DFT results

At the ωB97M-V//r2SCAN+rVV10 level, trisilylamine adsorbed on amorphous SiO2 with 4.1 OH per nm² (associative (non-dissociative) adsorption at 0.69 nm⁻²) (remark: the same calculation in r2SCAN+rVV10 missed its lab check; one small patch, and a learned potential made the glass; the surface is metastable, as it has a lower form) shows an Ead (negative values indicate attraction to the surface) of -0.78 eV.